Computed values

MoSi2-type ZnTi2, (110) slab, thickness t = 8.5 Å by GGA-PBE -> N(E) within ~0.2 eV of EF 1.658 states/eV per atom
α-SnSe (Pnma), sheet, 1 layer by GGA-PBE -> theoretical minimum vertical band gap 0.961 eV [lab value: bulk SnSe (orthorhombic, Pnma): smallest direct gap = 1.2 eV (300 K)]
CuPt-type AgPt by r²SCAN -> N(E) within ~0.4 eV of EF 0.397 states/eV per atom
Sr2H2ClBr (P4mm, No. 99), neutral H-site vacancy, vs. pure elements, 24 atoms/cell by GGA-PBE (remark: doubtful: it includes the strain energy of another functional's geometry) -> formation energy 1.39 eV
AlInSb2 (P3m1, No. 156) by GGA-PBEsol -> average volume per atom 31.9 Å^3/atom
ReLiSrBaO6 (F-43m, No. 216) by LDA -> elastic-constant Debye temperature TD 433.2 K
CaHF (calcium hydride fluoride) (F-43m, No. 216), (110) slab, thickness t = 7.6 Å by PBE+D3(BJ) -> ionization potential (IP) 5.06 eV
hexagonal close-packed rhodium, (10-11) slab, thickness t = 10.4 Å by GGA-PBE -> N(E) within ~0.2 eV of EF 1.823 states/eV per atom